{"compound": "Cl-modified MgO(100) (O → 2 Cl, 2.8 per nm²), initially bare", "system": "recoil ejection of Mg from the surface, kick along the outward normal to the Mg atom, which has 1 Mg-O and 3 Mg-Cl bonds to the surface and lies 0.40 Å below the highest atom, 1.41 nm² cell at 0 K", "method": "RPBE on r²SCAN geometries", "remark": "not checked against measurements", "frozen-atom removal energy (to take neutral Mg far away with every atom frozen) [eV]": 8.42}
{"compound": "m-HfO2(-111) bearing 2.3 nm⁻² terminal and 2.3 nm⁻² bridging OH, then with F substituted for OH at 4.6 nm⁻²", "system": "recoil ejection of Hf from the surface, kick along the outward normal to the Hf atom, which has 5 Hf-O and 2 Hf-F bonds to the surface and lies 1.19 Å below the highest atom, 1.31 nm² cell at 0 K", "method": "r²SCAN+rVV10 on r²SCAN geometries", "remark": "not checked against measurements", "frozen-atom removal energy (to take neutral Hf far away with every atom frozen) [eV]": 26.01}